MoO6Rh2 (#136), (001) surface, 18.0 Å slab | hybrid DFT (HSE06) | valence band maximum below the vacuum level: 4.3 eV
Ag4Cu (#123), (110) surface, 4.0 Å slab | r2SCAN+D3(BJ) (remark: doubtful) | DOS near EF (about ±0.2 eV): 0.369 states/eV per atom
Ca2Mg3Zn (R-3m), neutral O interstitial, 24-atom cell | r2SCAN+D3(BJ) | DOS near EF (about ±0.4 eV): 0.533 states/eV per atom
Ba2NiO4 (#139), neutral V_{O} center (next to 1 Ni), 35-atom supercell, referenced to the pure elements | DFT (r2SCAN) | ΔEf: 0.4 eV
Cu5PdIn2SnSb (Pm) | DFT-PBEsol | DOS near EF (about ±0.4 eV): 0.284 states/eV per atom | formation energy referenced to the Pmm2 phases of Cu6In2SnSb and Pd6In2SnSb: -30.03 meV atom⁻¹
Cs2F6KRh (#225) | DFT (r2SCAN) | atomic volume: 19 Å^3/atom
Co3Fe3Ni (#42) | PBEsol+DMFT | max. long-lived d moment (PM state): 2.072 μ_B | maximum instantaneous local moment of a d shell: 2.486 μ_B
BaSr2Ru3O9 (R3m) | hybrid DFT (HSE06) (remark: doubtful) | calculated electronic band gap: 0.7 eV
Cr4Fe5 (#139) | DFT-PBEsol | enthalpy of formation: 0.1 eV per atom
CoIr2Sc3 (#164), (10-10) surface, 11.6 Å slab | hybrid DFT (HSE06) (remark: doubtful) | vacuum work function: 3.3 eV
Cs3FeBr5 (I4/mcm), Bi substituting for Fe, 1 in 4 | DFT (r2SCAN) | M_tot per cell: 13 μ_B | maximum spin magnetic moment on a single atom: 3.530 μ_B
Al3La2Zn2 (#11), neutral V_{Zn} center, 28-atom simulation cell | DFT (r2SCAN) | avg. 1NN radial relaxation around the defect (+ outward, − inward): -0.231 Å | largest atomic shift in the host crystal: 1.332 Å
PbSi2Sn3 (#119) | DFT-PBEsol (remark: doubtful: it relaxed to a cell whose proportions differ from the given one's by over 8%) | atomic volume: 30 Å^3/atom
Y2ScN3 (Immm) | DFT (r2SCAN) | enthalpy of formation: -2.0 eV per atom
Y2Pt6P (R-3m), (0001) surface, 5.7 Å film | DFT-PBEsol (remark: doubtful) | DOS near EF (about ±0.2 eV): 0.330 states/eV per atom
GeSSe (#14) | rev-vdW-DF2 | calculated electronic band gap: 1.3 eV
LiAlSi2O6 (C2/c), (001) surface, 7.4 Å film | DFT (r2SCAN) | valence band maximum below the vacuum level: 6.4 eV
CsLa2CuSe4 (Cmcm) | hybrid DFT (HSE06) | calculated maximum gap around the Fermi energy: 1.826 eV | calculated energy gap between occupied and unoccupied states: 1.826 eV
ceric oxide (CeO2), slab model of the (111) surface, thickness ~9 Å, Se replacing the outermost O atoms | DFT (r2SCAN) | valence band maximum below the vacuum level: 7.0 eV
AlAs4Ga6P3 (#8), neutral Al_{i} center, 42-atom simulation cell | hybrid DFT (HSE06) (remark: doubtful: a label or description may not fit the structure that was computed) | calculated maximum gap around the Fermi energy: 1.391 eV | calculated energy gap between occupied and unoccupied states: 0.000 eV
RhRuTe4 (#14) | MACE-MPA-0 (machine-learned potential) | compression modulus: 97 GPa
AgC2Na (#123), neutral Ag_{Na} center, 32-atom supercell, referenced to the pure elements | PET-OMat-S (machine-learned potential) | ΔEf: 2.2 eV
B2CoLaRu (#119) | MACE-MPA-0 (machine-learned potential) | enthalpy of formation: -0.5 eV per atom
FeNi2Pt (#139) | DFT (r2SCAN) | DOS near EF (about ±0.2 eV): 0.823 states/eV per atom | ⟨vF⟩: 2.888 10⁵ m/s | spin polarisation near the Fermi level: -65.15 % | maximum spin magnetic moment on a single atom: 3.207 μ_B